Calculated properties

Task: estimate the DFT-r2SCAN result for Ni substituting for Si at the Σ11 (113)[1-10] symmetric tilt grain boundary in fluorite CoSi2 (one solute atom per 0.94 nm²) (remark: not checked against measurements).
Answer: E_seg,min (from a substitutional site in bulk CoSi₂, negative if bound) -1.45 eV